intergranular diffusion of Ge along the Σ5 (210)[001] symmetrical tilt boundary in fcc Rh was studied in PBEsol (remark: the same calculation in r2SCAN missed its lab check; may depend on the cell's width), where its activation energy for diffusion along [1-20] (including any defect formation energy) equals 2.52 eV, its activation energy in the easiest direction minus the bulk value equals -1.60 eV and its lowest grain-boundary diffusion activation energy relative to bulk, including the segregation energy equals -2.47 eV.